Computed values

We ran HSE06//r2SCAN+rVV10 on bare buckled-dimer Si(100), p(2×2) cell, following hydrogen adsorption to 10.2 × 10¹⁴ cm⁻² (1.18 nm² cell) (remark: a rebuilt layer, which a real surface needn't reach; r2SCAN+rVV10 missed its lab check on level shifts) and found that its shift of the vacuum level from the unmodified surface (against the potential deep in the slab) is -0.37 eV. We ran RPBE//r2SCAN+rVV10 on Br-substituted, OH-terminated amorphous Al2O3 (rearranged, 5.4 OH nm⁻² replaced) (1.11 nm² cell) (remark: a rebuilt layer, which a real surface needn't reach; one patch of a glass that a learned potential made) and found that its shift of the vacuum level from the unmodified surface (against the potential deep in the slab) is 2.66 eV. We ran RPBE//r2SCAN+rVV10 on α-cristobalite SiO2(101) with 4.9 single silanols per nm², after replacing 4.9 OH per nm² by F (1.63 nm² cell) and found that its shift of the vacuum level from the unmodified surface (against the potential deep in the slab) is 1.04 eV. We ran r2SCAN+rVV10 on OH/NH-terminated β-Si3N4(0001) (6.0/6.0 per nm²) after swapping 6.0 OH per nm² for Cl (1.50 nm² cell) (remark: the starting surface has a lower form) and found that its shift of the vacuum level from the unmodified surface (against the potential deep in the slab) is -0.11 eV.